crystal	symmetry	system	theory	remark	result
Pt(MeCp)(CH3)3 adsorbed on Si-terminated PtSi(011) (axes b < a < c) precovered with 3.8 N(CH3)2 per nm²	-	A = 1.58 nm²	RPBE//rev-vdW-DF2	the same calculation in rev-vdW-DF2 missed its lab check on clean surfaces	adsorption energy E$_{ads}$ (negative = bound) 0.35 eV
non-crystalline InGaZnO$_{4}$ formed by cooling at 3 kelvin per picosecond	-	In atom (with a share of the trapped electrons; neighbours O at 2.13, 2.16, 2.20 and 2.32 Å; nearest metal Ga at 3.11 Å; 1.41 Å from the defect) at an O vacancy (charge 0; the missing O was bonded to 3 In and 1 Zn; nearest metals In at 1.4 Å, In at 2.0 Å, In at 2.7 Å, Zn at 2.7 Å and Ga at 3.1 Å)	HSE06 on r2SCAN geometries	such values missed their lab check, which had only other elements; a learned potential made the glass; it may ionize in a larger cell	¹¹⁵In quadrupolar coupling constant C_Q 187 MHz; quadrupole asymmetry parameter η 0.63
amorphous Si$_{3}$N$_{4}$ surface with 4.3 NH$_{2}$ nm⁻² and 4.3 NH nm⁻²	-	reaction N-H* + Ru(EtCp)(dmpd) → N-Ru(EtCp)* + Hdmpd (Ru(EtCp)(dmpd) = (2,4-dimethylpentadienyl)(ethylcyclopentadienyl)ruthenium) at a full inhibitor layer of acetic acid (bound by AcOH + NH2* → C2H3O2* + NH3; 4.3 per nm²), less one molecule per cell,, supercell area of 1.16 nm²	HSE06-D3(BJ)//r2SCAN+rVV10	not checked against measurements; from a constrained structure, not a true saddle; its edge-sharing tetrahedra may be unusually reactive; one patch of a glass that a learned potential made; the slab has a lower form	energy of the transition state with respect to the separated reactants 2.17 eV; energy barrier with respect to the adsorbed state 3.24 eV; increase in TS energy caused by the inhibitor, relative to the uninhibited surface, each at its best site 1.94 eV
reaction Rh(CH2CHCHCH2)Cp(g) + 2 HCHO(g) → Rh(s) + 9/2 C2H2(g) + 2 CO(g) + 3 H2(g)	-	-	r2SCAN+rVV10//rev-vdW-DF2	this method missed its lab check, putting depositions too far uphill	ΔE$_{elec}$ of reaction 10.90 eV; Gibbs free energy of reaction at 200 °C and 1 bar partial pressure of each gas 5.34 eV; Gibbs free energy of reaction at 300 °C and 1 bar partial pressure of each gas 4.36 eV; Gibbs free energy of reaction at 400 °C and 1 bar partial pressure of each gas 3.38 eV
substitutional As at a site 2.5 Å below the Mo(111) surface	-	-	BEEF-vdW on rescaled rev-vdW-DF2 geometries	the same calculation in rev-vdW-DF2 missed its lab check on pure metals	ΔE for host + AsH$_{3}$(g) → host with As in place of one Mo + 3/2 H$_{2}$(g) + Mo(s) 0.21 eV; segregation energy relative to the equivalent site 5.2 Å below the surface (negative if this site is favored) 0.20 eV
two-atom system of uncharged Al and Cu in free space	-	lowest electronic state found, head-on collision, vs. center-of-mass energy	scalar-relativistic PBE0	not checked against measurements	distance of closest approach at 1000 eV 0.4514 Å; distance of closest approach at 3000 eV 0.2994 Å
the gas-phase reaction Mo(NEtMe)4 → Mo(NEtMe)3 + NEtMe	-	-	r2SCAN-D4//PBE0-D3(BJ)	not checked against measurements	ΔH$_{diss}$(298 K) of the bond 254.6 kJ/mol
diamond-cubic germanium	Fd$\bar{3}$m	substitutional Ta, defect charge -1, spin moment 2 μ$_{B}$, concentration 1·10²⁰ cm⁻³, neglecting scattering by free electrons and holes	r2SCAN + T-matrix and Boltzmann transport	this method missed its lab check on dopants that give free carriers; leaves out scattering by the defect's spin or reorientation	avg. phonon-defect scattering rate (ΔIFC only, f = 0.5 THz) 0.063 ns⁻¹; avg. phonon-defect scattering rate (ΔIFC only, f = 1 THz) 1.2 ns⁻¹; avg. phonon-defect scattering rate (ΔIFC only, f = 1.5 THz) 11 ns⁻¹; avg. phonon-defect scattering rate (ΔIFC only, f = 2 THz) 100 ns⁻¹; avg. phonon-defect scattering rate (ΔIFC only, f = 3 THz) 56 ns⁻¹; avg. phonon-defect scattering rate (ΔIFC only, f = 4 THz) 10 ns⁻¹
dissociation of adsorbed CCCH$_{2}$CH(O)O into adsorbed CCCHCH(O)O and H on W(110)	-	-	RPBE//rev-vdW-DF2	not checked against measurements	surface reaction energy ΔE, each adsorbate in its own cell 0.31 eV
conversion of singlet distorted octahedral [RuOF$_{3}$(OH)(H$_{2}$O)] to singlet trigonal bipyramidal [RuOF$_{3}$(OH)] in aqueous solution	-	reaction balanced with liquid water	r2SCAN-D4/SMD//B3LYP-D4 with no outer waters	not checked against measurements	standard-state Gibbs free energy change (25 °C) 2.0 kJ/mol
hafnium monosilicide	Pnma	anti-site disordering, long-range order parameter S = 0.75, with 1 fully ordered and 0 fully disordered	DFT (PBEsol)	the lattice partly rebuilt itself on relaxing; a cell changed shape, which a film might not allow	minimum Hf–Hf nearest-neighbor distance 2.55 Å; smallest separation between any hafnium atom and its nearest silicon neighbour 2.48 Å; minimum Si–Si nearest-neighbor distance 2.30 Å
one Co atom on free-standing monolayer 1H-MoSe2 with two neighbouring empty Se columns	-	-	RPBE on r2SCAN+rVV10 geometries	the same calculation in r2SCAN+rVV10 missed its lab check	E$_{sheet}$ + E$_{free}$ atom − E$_{sheet}$+atom at the most stable site 3.77 eV; ΔE$_{TS}$ for atom permeation, referenced to the gas-phase atom -2.22 eV; relative energy of the deepest site (zero: adatom on pristine sheet) -2.19 eV; energy relative to an adatom on the pristine sheet at the transition state for passing through -0.64 eV
the reaction CH3CH(CH3)O* → CH3C(CH3)O* + H* on Si-terminated C49-TiSi2(021) (axes a < c < b)	-	-	rev-vdW-DF2	-	length of the breaking C-H bond in the transition state 1.60 Å; magnitude of the TS imaginary frequency with the slab atoms held fixed 438 cm-1; Q$_{ads}$^TS (Bader, net) -0.72 e; zero-point energy contribution to the forward activation barrier -0.18 eV
symmetric Pt(111)/a-ZrO$_{2}$/Pt(111) capacitor structure	-	interface-1	DFT (PBEsol)	one small model of the interface; the same calculation in HSE06 failed its lab check on electron barriers	hole Schottky barrier height at the metal/oxide interface 1.37 eV
rutile titania	P4$_{2}$/mnm	substitutional Se impurity at the O site	HSE06 hybrid DFT	the host's gap is unsure	transition level ε(4+/0) measured from the VBM 2.49 eV; transition level ε(4+/0) measured down from the CBM 0.92 eV
OH-terminated amorphous HfO$_{2}$ (6.7 OH nm⁻²)	-	dimethylbis(methylcyclopentadienyl)hafnium adsorbed, lateral cell area 1.19 nm², under 10 Pa of gas	transition-state theory on optB88-vdW//r2SCAN+rVV10	not checked against measurements; crowded by its periodic images; one patch of a glass that a learned potential made	common logarithm of the fraction of sites occupied by the intact molecule at equilibrium at 250 °C, disregarding reactions -0.5
SiH2(NEt2)2 adsorbed on dried amorphous SiO2, with strained, exposed Si and 1.4 free OH per nm²	-	intact molecule, surface coverage 0.69 nm^-2	r2SCAN+rVV10	one small patch, and a learned potential made the glass; the surface is metastable, as it has a lower form; at best metastable, as a reacted form is lower in r2SCAN+rVV10	Bader net charge on the adsorbed molecule or its fragments 0.10 e; vacuum-level change caused by the adsorbate -1.24 eV
removal of one neutral chlorine atom from RuClBr$_{3}$⁺ in vacuum to leave RuBr$_{3}$⁺	-	-	ωB97M-V//ωB97X-D3(BJ)	not checked against measurements; a ground state's spin is unsure	E$_{diss}$ at 0 K 2.38 eV
bilayer of a-Al$_{2}$O$_{3}$ on top of a-InGaZnO$_{4}$	-	O vacancy with added 2 H (charge +4; 1.8 Å into the amorphous InGaZnO4 from the interface; nearest its centre are O at 1.1 Å, H at 1.3 Å and Ga at 1.3 Å) in a stack	PBEsol on HSE06 geometries	atoms' shifts narrowly missed their lab check; one small model of the interface; includes a wider rearrangement of the stack; atoms move off their sites; the passivant doesn't stay bonded at the defect; the defect has rebonded away from its first site	initial-state Ga 2p BE with the defect minus that without it, for one atom 3.5 Å from the defect center 1.01 eV; initial-state Zn 2p BE with the defect minus that without it, for one atom 3.9 Å from the defect center 0.77 eV; initial-state O 1s BE with the defect minus that without it, for one atom 4.1 Å from the defect center 1.13 eV; initial-state Ga 2p BE with the defect minus that without it, for one atom 4.2 Å from the defect center 1.16 eV; initial-state O 1s BE with the defect minus that without it, for one atom 4.4 Å from the defect center 0.80 eV; initial-state Ga 2p BE with the defect minus that without it, for one atom 4.6 Å from the defect center 0.65 eV
isolated slab with 6 metal-atom layers built from bulk P42/nmc Hf$_{0.5}$Zr$_{0.5}$O$_{2}$ in the (110) orientation	-	planes indexed in a 3.6 × 3.6 × 5.2 Å lattice, alternating hafnium and zirconium planes, oxygen adatoms bound as peroxide at 1 per 26 Å² on each face	HSE06 on r2SCAN+rVV10 geometries	not checked against measurements; it may have no barrier to the lower form; only metastable	surface energy σ (mean of both faces, relative to the crystal and free O2 at 0 K) 1.82 J/m2; ΔE vs. bulk m-phase (P21/c) and free O$_{2}$ at 0 K 622.2 meV per cation; chemisorption energy per O from O$_{2}$ as a peroxo species on the bare film (negative when favoured) 0.020 eV; unsigned vacuum potential jump ΔV$_{vac}$ between opposite faces 0.08 eV; ionisation energy change ΔIE from the bare film (bulk band-edge reference, two-face average) -0.20 eV
Cu2O	Pn-3m	interstitial H next to interstitial H, charge 0, C1 symmetry, atom: the defect's H nearest to Cu, with 2 Cu as neighbours	r2SCAN meta-GGA	the structure may be metastable in r2SCAN; the defect has a further local mode, which wasn't calculated	bond angle θ(Cu-H-Cu) 102 deg
Cr on W's site beside a vacancy of S in free-standing monolayer 2H-WS2	-	-	r2SCAN+rVV10	a lower bound, as the guest's own compounds aren't counted; not checked against measurements	formation energy of the neutral defect under W-rich conditions, with μ_Cr referenced to bcc Cr 2.54 eV; formation energy of the neutral defect under S-rich conditions, with μ_Cr referenced to bcc Cr 1.27 eV
AlN(0001) with three NH$_{2}$ and one NH$_{3}$ per four surface Al atoms	-	reaction Ru(acac)2(CO)2 → Ru(acac)2(CO)* + CO (Ru(acac)2(CO)2 = bis(acetylacetonato)dicarbonylruthenium), supercell area of 1.00 nm²	optB88-vdW//r2SCAN+rVV10	r2SCAN+rVV10 missed its lab check on barriers; crowded by its periodic images; the polar slab has an unscreened field	energy barrier with respect to the adsorbed state 1.98 eV
an adlayer of Me-amd on Ni-terminated δ-Ni2Si(100) (axes b < a < c)	-	1.57 nm² cell, Me-amd: N,N'-dimethylacetamidinate	rev-vdW-DF2	-	work function at an adsorbate density of 0.6 nm⁻² 4.09 eV; q$_{Bader}$ per adsorbate (average, 0.6 nm⁻²) -0.62 e; work function at an adsorbate density of 1.3 nm⁻² 3.53 eV; q$_{Bader}$ per adsorbate (average, 1.3 nm⁻²) -0.66 e; work function at an adsorbate density of 1.9 nm⁻² 3.14 eV; q$_{Bader}$ per adsorbate (average, 1.9 nm⁻²) -0.68 e